First-principles data

## a-InGaZnO4, O atom (of a hydroxyl; neighbours Zn at 2.00 Å (which has 4 O), In at 2.17 Å (3 O); H at 0.976 Å; 0.98 Å from the defect) at interstitial H (charge -1; as a hydroxyl; nearest metals In at 2.6 Å, Zn at 2.6 Å, Ga at 2.7 Å, Ga at 2.8 Å and In at 3.0 Å)
HSE06 on r2SCAN geometries results
remark: such values missed their lab check; a learned potential made the glass; metals trap two of the electrons, and in HSE06 such forms are almost never as stable as charge +1; includes a lasting rearrangement of the glass
quadrupole coupling C_Q of ¹⁷O: 6.79 MHz
field-gradient asymmetry η: 0.70